Simulation summary

LDA on r²SCAN+rVV10 geometries run on substrate-free ultrathin film of anatase-type TiO2 (parent space group I41/amd, (101) orientation, 6 cation layers), 2×1 cell with bare faces: 2 Al substituted for Ti, 1 V_O, 39 Å² cell, dopant layer = 2nd cation layer from the surface (remark: not checked against measurements) finished: solution energy (taking up corundum and giving off rutile TiO2) = 0.922 eV per Al, doping-induced change in the vacuum level difference (dopant-side surface minus opposite surface) = 0.11 eV